Calculated properties

Si0.5Ge0.5(100)-(2×1):F (one F per dimer atom), etch step (*GeF)(*Si)2SiF + HF(g) → (*GeF)(*Si)SiF2 + *SiH (HF breaking the Si-Si back bond), at the Si that starts bonded to F at 1.60, Si at 2.35, Si at 2.36 and Ge at 2.47 Å, whose 2.36 Å bond breaks, 1.22 nm² cell by HSE06-D3(BJ)//r2SCAN+rVV10 with a ωB97M-V cluster correction (remark: r2SCAN+rVV10 missed its lab check on barriers; one random arrangement of the alloy) => Ea (from the adsorbed state) 1.79 eV, transition-state energy minus the sum of the isolated reactant energies 1.28 eV, backward activation energy Ea,b 2.19 eV
2H-WSe2 in P63/mmc, Re on W's site by DD-RSH-CAM => shortest Re–Se bond length, q = +1 2.50 Å, displacement of Re from the lattice site in charge state +1 0.00 Å, shortest Re–Se bond length, q = 0 2.47 Å, displacement of Re from the lattice site in charge state 0 0.17 Å, shortest Re–Se bond length, q = -1 2.44 Å, displacement of Re from the lattice site in charge state -1 0.32 Å
a Si dangling bond (backed by three C) with added H near the interface of SiO2 on the polar faces of 4H-SiC (model 2), 0.8 Å into the 4H-SiC from interface 1, the Si face, (0001), of 4H-SiC against SiO2 by HISS (remark: one site in one model; a lower structure may be missing; the same calculation in HSE06 missed its lab check) => energy of the passivation reaction with atoms taken from or returned to H2 molecules, for a Fermi level in the middle of the 4H-SiC band gap (negative when exothermic) -1.33 eV
ferroelectric o-phase (Pca21) Hf0.5Zr0.5O2 (001) layer between two grounded W (110) contacts, 8 cation planes thick, ordered alloy, bcc W strained to fit the film, abrupt single-domain model, polarization counted from cubic fluorite, with 1/2 O added for each outermost cation at its top interface, polarized toward the top interface by TASK on r2SCAN+rVV10 geometries (remark: the same calculation in HSE06 missed its lab check) => Φn (P pointing away from the interface) 1.84 eV, electron barrier height for polarization directed toward the interface 1.73 eV, p-type Schottky barrier with polarisation pointing away from the interface 3.50 eV, hole barrier Φh at the interface with positive bound polarization charge 3.62 eV
a free-standing (010) film of 4 cation layers cut from polar orthorhombic (Pca21) ZrO2, polar axis c, with 2 H2O taken up on each face per 27 Å² cell by one-shot HSE06 on r2SCAN+rVV10 orbitals and geometries (remark: not checked against measurements; it may have no barrier to the lower form; sensitive to the arrangement of H; only metastable; the k-mesh can miss a band edge) => mean ionization potential (IP) of the top and bottom surfaces 8.14 eV, electron affinity averaged over both surfaces 2.26 eV, calculated band gap (counting any surface states) 5.88 eV
gas-phase reaction HfCl4(SMe2) → HfCl4 + Me2S by a collision-limit estimate on r2SCAN-D4//PBE0-D3(BJ) (remark: not checked against measurements) => log10 of the upper limit to the high-pressure-limit rate constant (s⁻¹) at 200 °C 9.9, log10 of the upper limit to the high-pressure-limit rate constant (s⁻¹) at 300 °C 11.3, log10 of the upper limit to the high-pressure-limit rate constant (s⁻¹) at 400 °C 12.2
perovskite SrTiO3 with 6 Hf for Ti in 8 formula units, one quasi-random cell, stress-free, space group P21, pseudocubic axes a ≤ b ≤ c, single domain at 0 K and fixed strain by r2SCAN+rVV10 with PBEsol's Born charges and ε∞ (remark: this method missed its lab check; the cell is polar, so this may be a frozen ferroelectric's response; omits the quantum motion that keeps real SrTiO3 non-polar) => smallest principal value of the zero-frequency dielectric tensor 29.8, intermediate principal static dielectric constant 35.5, maximum principal static relative permittivity 46.9
otherwise H-terminated Si(001)-(2×1) with rebonded SB steps, reaction AsH3(g) → AsH2* + H* (dissociative adsorption) at the two atoms of the upper terrace's last dimer (bare Si and bare Si), 4.73 nm² cell by HSE06-D3(BJ)//r2SCAN+rVV10 (remark: not checked against measurements) => ΔE_ads before reaction (negative if bound) -0.81 eV, ΔE_rxn from the separated reactants to the product -2.57 eV
the transition state for diffusion of N into the Al(111) surface, 2.0 N atoms/nm², between its most stable site on the surface and that up to 2.15 Å deep by rev-vdW-DF2 => maximal displacement magnitude among host atoms 0.65 Å, host-lattice strain energy 0.55 eV
rutile TiO2 with 1 Mg for Ti and 1 O vacancy in 8 formula units, lowest arrangement found, (110) film at 0% biaxial strain, space group Cm by r2SCAN+rVV10 (remark: not checked against measurements; for one orientation of the dopants) => effective co-ordination number of titanium 5.4, maximum displacement of titanium atoms from their ideal sites 0.40 Å, maximum displacement of oxygen atoms from their ideal sites 0.19 Å
the gas-phase reaction Al(NH2)2(NMe2) → Al(NH2)(NMe2) + NH2 by a collision-limit estimate on ωB97M(2)//PBE0-D3(BJ) (remark: not checked against measurements) => log10 of the upper limit to the high-pressure-limit rate constant (s⁻¹) at 200 °C -31.1, log10 of the upper limit to the high-pressure-limit rate constant (s⁻¹) at 300 °C -22.5, log10 of the upper limit to the high-pressure-limit rate constant (s⁻¹) at 400 °C -16.5
wurtzite GaN with O on 6.25% of the anion sites and compensating vacancies on 2.08% of the cation sites, stress-free, Ga47N45O3 cell by DFT (LDA) (remark: not checked against measurements) => c-axis longitudinal acoustic velocity with piezoelectric stiffening 7.95 km s⁻¹
dissociation of Al(CH3)3* into Al(CH3)2* and CH3* on the Rh(111) surface precovered with CH3 at 7.0 nm⁻², 1.01 nm² cell by rev-vdW-DF2 (remark: this method missed its lab check on clean surfaces' barriers; the saddle has no imaginary mode on a rigid slab; the saddle is mainly another motion than the bond's breaking) => energy barrier for the surface reaction from the adsorbed initial state 0.64 eV, apparent activation barrier, referenced to the gas-phase reactant 0.16 eV
solid Al(iPr-guan)2H, molecular crystal, space group P21/c, 4 formula units per primitive cell by rev-vdW-DF2 => mean Al-N bond length 1.990 Å, shortest H···H contact between neighboring molecules 2.11 Å, shortest intermolecular C···H distance 2.77 Å, shortest C···C contact between neighboring molecules 3.51 Å, shortest intermolecular Al···C distance 4.17 Å
bare (0001) face of ruthenium, reaction SiMe2(C2H4CF3)(NMe2) → SiMe2(C2H4CF3)* + NMe2* (SiMe2(C2H4CF3)(NMe2) = (dimethylamino)dimethyl(3,3,3-trifluoropropyl)silane), 1.01 nm² cell, gas at 10 Pa by transition-state theory on rev-vdW-DF2//r2SCAN+rVV10 (remark: this method missed its lab check on sticking probabilities; crowded by its periodic images; with estimated vibrations) => log10 of the rate constant from the adsorbed state in s⁻¹ at 250 °C 2.7
alpha-cristobalite SiO2 (101) surface carrying 4.9 × 10¹⁴ single silanols/cm², band of the Si-O stretch of OH bonded to Si (mixed with the bend of OH bonded to Si; motion of the slab's own bonds; 5 modes per cell) at the reacting site before the step O-H* + HfBr4 → O-HfBr3* + HBr, 1.6 nm² cell by r2SCAN+rVV10 (remark: not checked against measurements) => surface-normal component of the infrared intensity per cell 540 km/mol
amorphous InGaZnO4, O atom (bonded to 2 In, 1 Ga and 1 Zn; 3.19 Å from the defect) at an O vacancy holding two H (charge 0; as two H on metals; the missing O was bonded to 3 In and 1 Zn; nearest metals In at 2.1 Å, In at 2.3 Å, Zn at 2.3 Å, In at 2.4 Å and Zn at 2.9 Å) by HSE06 on r2SCAN geometries (remark: such values missed their lab check; a learned potential made the glass; includes a lasting rearrangement of the glass) => ¹⁷O quadrupolar coupling constant C_Q -2.88 MHz
gas-phase protolysis ScCp3 + HCOOH → Sc(HCOO)Cp2 + CpH by ωB97M-V//ωB97X-D3(BJ) (remark: this method missed its lab check on activation energies) => Δ‡H at 298 K (singlet PES, referenced to separated reactants) -50.1 kJ/mol
bare (110) face of molybdenum, reaction [C4H9S]* + MoCp2H2 → H* + [C4H9S]MoH(C5H5)2 (MoCp2H2 = bis(cyclopentadienyl)dihydridomolybdenum) at a full inhibitor layer of butanethiol (bound by BuSH → C4H9S* + ½ H2; 5.9 per nm²), 1.54 nm² cell by r2SCAN+rVV10 (remark: not checked against measurements; other bonds change too) => E(adsorbed products) − E(separated reactants) 3.68 eV, ΔE, separated reactants → separated products 2.07 eV
O vacancy in an m-HfO2(001) stack contacted on both sides by TaC(001) electrodes, 2.1 Å from the electrode's outer plane at interface 2, at a site bonded to 2 Hf + 1 Ta, 7.5×10¹³ per cm² by LAK (remark: one site in one model; includes another atom's leaving its site) => change in the electrode's Bader electron count caused by the defect 1.41
Y-doped wurtzite AlN with Y on 33.3% of cation sites, (0001) film at +3% biaxial strain, one quasi-random Al32Y16N48 cell, single domain by DFT (LDA) (remark: not checked against measurements) => elastic tensor component C11 234 GPa, elastic tensor component C12 119 GPa, elastic tensor component C13 117 GPa, elastic tensor component C33 189 GPa, elastic tensor component C44 94 GPa
aqueous conversion of [Bi(C3H4N2)(H2O)7]³⁺ (dodecahedral, singlet, ligand bound by 1 ring N, protonated at ring N) to [Bi(C3H4N2)(H2O)6]³⁺ (pentagonal bipyramidal, singlet, ligand bound by 1 ring N, protonated at ring N), balanced by liquid water; ligand, in any protonation state: pyrazole by PBE0-D3(BJ)/SMD//B3LYP-D4 with no outer waters (remark: not checked against measurements) => ΔG° at 25 °C 10.1 kJ/mol
bond scission step SiH4* → SiH3* + H* on the Co/Si-terminated (100) facet of CoSi decorated with Co adatoms at 20.5 nm⁻², 1.17 nm² cell by harmonic transition-state theory on r2SCAN+rVV10//rev-vdW-DF2 (remark: the same calculation in rev-vdW-DF2 missed its lab check on clean surfaces' barriers; the energy of spin polarization is rev-vdW-DF2's; it may split as it lands; the barrier may be too low, as DFT didn't follow the whole path; the slab's lower magnetic state isn't used) => 200 °C forward rate constant, log10(k/s⁻¹) 12.4, 300 °C forward rate constant, log10(k/s⁻¹) 12.4, 400 °C forward rate constant, log10(k/s⁻¹) 12.5
a-In–Ga–Zn–O with cation ratio In:Ga:Zn = 2:2:1, hydroxyl's H at interstitial H (charge +1) by LAK on r2SCAN geometries (remark: such values missed their lab check, which had only other elements; a learned potential made the glass; some sites include a lasting rearrangement of the glass) => mean abs(C_Q) for ²H over the 3 sites whose O is coordinated to 2 In + 1 Ga 0.256 MHz, mean abs(C_Q) for ²H over the 4 sites whose O is coordinated to 2 In + 1 Zn 0.239 MHz, size of the quadrupole coupling C_Q of ²H (mean over the 3 sites where its O is bonded to 3 In) 0.215 MHz, mean abs(C_Q) for ²H over the 5 sites whose O is coordinated to 1 In + 1 Ga 0.176 MHz, size of the quadrupole coupling C_Q of ²H (mean over the 4 sites where its O is bonded to 1 In, 1 Ga and 1 Zn) 0.264 MHz, mean abs(C_Q) for ²H over the 3 sites whose O is coordinated to 1 In + 1 Zn 0.248 MHz